First-principles data

| compound | case | method | remark | result |
|---|---|---|---|---|
| a-InGaO (In:Ga = 2:1) | O atom (bonded to 3 In and 1 Ga; 2.90 Å from the defect) at interstitial H (charge -1; as a hydroxyl; nearest metals In at 2.6 Å, In at 2.8 Å, In at 2.8 Å, In at 2.8 Å and Ga at 2.8 Å) | LAK on r2SCAN geometries | such values missed their lab check; a learned potential made the glass; metals trap two of the electrons, and in HSE06 such forms are almost never as stable as charge +1; includes a lasting rearrangement of the glass | ¹⁷O C_Q 2.18 MHz |
| amorphous In-Ga oxide (In:Ga = 1:5) | O atom (bonded to 3 Ga; 3.65 Å from the defect) at an O vacancy (charge +2; the missing O was bonded to 1 In and 2 Ga; nearest metals Ga at 2.1 Å, Ga at 2.3 Å, In at 2.4 Å, Ga at 3.1 Å and Ga at 3.2 Å) | LAK on r2SCAN geometries | such values missed their lab check; a learned potential made the glass; includes a lasting rearrangement of the glass | ¹⁷O C_Q 6.00 MHz |
| In-Ga-Zn oxide (amorphous, 1:4:1 metal atomic ratio) | O atom (bonded to 1 In and 2 Ga; 2.94 Å from the defect) at an O vacancy (charge 0; the missing O was bonded to 2 Ga and 1 Zn; nearest metals Ga at 1.6 Å, Zn at 1.7 Å, Ga at 2.2 Å, Ga at 2.6 Å and In at 3.3 Å) | HSE06 on r2SCAN geometries | such values missed their lab check; a learned potential made the glass | ¹⁷O C_Q 6.32 MHz |
| a-GaZnO (Ga:Zn = 1:1) | O atom (bonded to 2 Ga and 1 Zn; 3.25 Å from the defect) at interstitial H (charge -1; as a hydroxyl; nearest metals Zn at 2.2 Å, Zn at 2.3 Å, Zn at 2.4 Å, Zn at 2.5 Å and Zn at 2.8 Å) | r2SCAN | such values missed their lab check; a learned potential made the glass; metals trap two of the electrons; includes a lasting rearrangement of the glass | ¹⁷O C_Q 5.90 MHz; asymmetry ηQ of the quadrupole coupling tensor 0.30 |
| a-InGaO (In:Ga = 1:1) | O atom (bonded to 2 In and 2 Ga at 1.89 to 2.28 Å), undefected host, quenched structure no. 8 | r2SCAN with semicore states | such values missed their lab check; a learned potential made the glass | ¹⁷O C_Q -2.83 MHz |
| In-Ga-Zn oxide (amorphous, 2:3:1 metal atomic ratio) | O atom (of a hydroxyl; neighbours Ga at 1.89 Å (which has 4 O), Ga at 2.11 Å (5 O); H at 0.971 Å; 0.97 Å from the defect) at interstitial H (charge +1; as a hydroxyl; nearest metals Ga at 2.4 Å, Ga at 2.5 Å, Ga at 3.2 Å, Ga at 3.2 Å and In at 3.5 Å) | LAK on r2SCAN geometries | such values missed their lab check; a learned potential made the glass; includes a lasting rearrangement of the glass | ¹⁷O C_Q -6.10 MHz; asymmetry ηQ of the quadrupole coupling tensor 0.57 |
| a-GaZnO (Ga:Zn = 1:2) | O atom (bonded to 2 Ga and 1 Zn; 2.75 Å from the defect) at an O vacancy holding one H (charge +1; as H on metal; the missing O was bonded to 1 Ga and 2 Zn; nearest metals Ga at 1.7 Å, Zn at 2.0 Å, Zn at 2.1 Å, Ga at 3.0 Å and Zn at 3.4 Å) | LAK on r2SCAN geometries | such values missed their lab check; a learned potential made the glass | ¹⁷O C_Q 4.59 MHz |
| In-Ga-Zn oxide (amorphous, 2:1:3 metal atomic ratio) | O atom (bonded to 2 In and 1 Ga at 1.85 to 2.15 Å), undefected host, quenched structure no. 3 | r2SCAN with semicore states | such values missed their lab check; a learned potential made the glass | ¹⁷O C_Q 4.20 MHz |
| a-GaZnO (Ga:Zn = 5:1) | O atom (bonded to 1 Ga and 2 Zn; 3.78 Å from the defect) at an O vacancy with one H 2.8 Å away (charge -1; as H on metal; the missing O was bonded to 3 Ga; the metals nearest to the vacant site are Ga at 1.5 Å, Ga at 1.6 Å, Ga at 2.3 Å, Ga at 2.9 Å and Ga at 3.1 Å) | r2SCAN | such values missed their lab check; a learned potential made the glass; metals trap two of the electrons | ¹⁷O C_Q 5.01 MHz; asymmetry ηQ of the quadrupole coupling tensor 0.59 |
| amorphous In-Ga oxide (In:Ga = 1:2) | O atom (bonded to 1 In and 2 Ga; 2.51 Å from the defect) at an O vacancy (charge +2; the missing O was bonded to 1 In and 2 Ga; nearest metals Ga at 1.7 Å, Ga at 2.0 Å, In at 2.5 Å, Ga at 3.0 Å and Ga at 3.0 Å) | r2SCAN | such values missed their lab check; a learned potential made the glass | ¹⁷O C_Q 4.72 MHz; asymmetry ηQ of the quadrupole coupling tensor 0.83 |
| amorphous In-Ga-Zn oxide (In:Ga:Zn = 1:3:6) | O atom (bonded to 2 Ga and 1 Zn at 1.85 to 2.00 Å), defect-free, quenched sample 5 | LAK on r2SCAN geometries | such values missed their lab check; a learned potential made the glass | ¹⁷O C_Q 4.17 MHz |
| a-GaZnO (Ga:Zn = 1:5) | O atom (bonded to 1 Ga and 2 Zn at 1.79 to 1.93 Å), undefected host, quenched structure no. 5 | LAK on r2SCAN geometries | such values missed their lab check; a learned potential made the glass; the sign means little, as η is near 1 | ¹⁷O C_Q 3.41 MHz |